Calculations on Mn_Al at the Σ7 (321)[-111] STGB in CsCl-type RuAl (1.0 at/nm² of solute) with RPBE (remark: not checked against measurements; the solute's site lies off the boundary plane) yield an E_seg (best site, relative to the matching site in bulk RuAl, negative if bound) of -0.01 eV.